Q: What does LAK on r2SCAN geometries give for an O atom (bonded to 2 In, 1 Ga and 1 Zn; 3.65 Å from the defect) at an O vacancy (charge +2; the missing O was bonded to 2 In and 2 Ga; nearest metals Ga at 2.2 Å, In at 2.3 Å, Ga at 2.3 Å, In at 2.7 Å and Zn at 3.0 Å) in amorphous InGaZnO4 (remark: such values missed their lab check; a learned potential made the glass; includes a lasting rearrangement of the glass)?
A: The quadrupole coupling C_Q of ¹⁷O is -3.08 MHz.